InZnNi₄Hf₂ (space group P3̄m1, no. 164), (101̄0)-oriented surface, film 7.2 angstroms in thickness | r²SCAN | WF: 4.00 eV
Ga₃In₅S₈ (space group Cm, no. 8) | HSE06+D3(BJ) | calculated bandgap: 1.72 eV
Ru2IrSi3 (space group P4/mmm), (110) surface, 8.3 Å film | HSE06 (remark: doubtful: it includes the strain energy of another functional's geometry) | surface formation energy: 1.04 J m⁻²
AgGaP2SeS5 (space group P1) | HSE06+D3 | crystal density: 3.729 g/cc | average nearest-neighbor distance: 2.151 Å | unit-cell parameter a: 6.053 Å | unit-cell edge length b: 6.106 Å | unit-cell edge length c: 6.907 Å | average distance between each S atom and its closest neighbour: 2.022 Å
Nd₂LiO₃H (space group Immm, no. 71) | PET-OMat-S (machine-learned potential) | average volume per atom: 11.8 A^3/atom
perovskite ZnKF₃ (space group Pm3̄m, no. 221) | HSE06@PBE | calculated largest energy gap near the Fermi level: 6.293 eV | calculated E_gap (HOMO-LUMO): 6.293 eV
GaAgMg₂S₄ (space group I4̄2m, no. 121), (100)-oriented surface, film 11.4 angstroms in thickness | HSE06 | ionisation energy: 6.95 eV
Cu₃K₂Se₄O₁₂ (space group P1̄, no. 2), neutral selenium monovacancy (V(Se)) (site 1 of 2), 42-atom supercell | r²SCAN | net spin magnetic moment per cell: 6 μB | maximum atom-resolved spin moment: 0.708 μB
GaNi₂Ta (space group Fm3̄m, no. 225), (110)-oriented surface, film 8.4 angstroms in thickness | SevenNet-l3i5 (machine-learned potential) | surface formation energy: 1.44 J m⁻²
Sr4Zn (space group Pm-3m) | BEEF-vdW | average DOS within approximately ±0.4 eV of the Fermi level: 1.365 states/eV per atom
Ca2Pd2Bi (space group C2/c) | r²SCAN | average DOS within approximately ±0.2 eV of the Fermi level: 0.414 states/eV per atom
AlPt₂ScCa (space group I4̄m2, no. 119), neutral aluminum antisite on the calcium site (Al(Ca)), 25-atom cell, chemical potentials of the pure elements | GGA-PBEsol | formation energy E_f: 1.55 eV
Ga₂Rh₃V (space group P4/mmm, no. 123), (110)-oriented surface, film 4.0 angstroms in thickness | r²SCAN+SOC (remark: doubtful: it includes the strain energy of another functional's geometry) | surface formation energy: 1.98 J m⁻²
NiCo₃Mn₄ (space group I4/mmm, no. 139), (100)-oriented surface, film 6.0 angstroms in thickness | r²SCAN+rVV10 (remark: doubtful) | spin polarisation near the Fermi level: -10.96 %
Pb3CdSnTe5 (space group Cm), (010) surface, 4.5 Å film | GGA-PBEsol | E_vac − E_CBM: 3.82 eV
Sc4NbCo5 (space group P4/mmm), (101) surface, 12.1 Å film | HISS | WF: 3.56 eV